CuAl2 in I4/mcm, randomly placed Mo atoms on Al sites, 2.9 per 100 lattice sites, or 4% of the Al sites / r2SCAN on PBEsol geometries / Fermi-level DOS per atom: 0.34 states/(eV atom)
bare Si$_{0.5}$Ge$_{0.5}$(100) slab with surface dimers buckled in a p(2 × 2) pattern, Xe atom (no bond to the surface) of reacted XeF2 (split into Xe (with no bond to the surface) and 2 × F (on Si)), θ = 0.82 nm⁻² / HSE06 ΔSCF on r2SCAN+rVV10 geometries (remark: not checked against measurements; one random arrangement of the alloy; other products may be lower) / Xe 3d5/2 CLS relative to Xe coordinated to 2 F in an isolated XeF$_{2}$ molecule: -4.57 eV